Within r²SCAN, with independent particles, rhombohedral Hf2CN (space group R-3m) (gap: HSE06, wavelength: 220, period: 114, width: 34, height: 171) is found to have a film refractive index at 220 nm of 2.71 and a film extinction coefficient at 220 nm of 1.41.